First-principles data

## tetragonal RuRh5Pd2 [I4/mmm], neutral Rh_Pd center, 32-atom host supercell, chemical potentials taken from the elemental phases
DFT (r2SCAN) results
defect formation enthalpy ΔH_f: -0.04 eV

## monoclinic Rb2LaBiS4 [P2/m], neutral Bi_La center, 32-atom host supercell, chemical potentials taken from the elemental phases
DFT (r2SCAN) results
defect formation enthalpy ΔH_f: 5.10 eV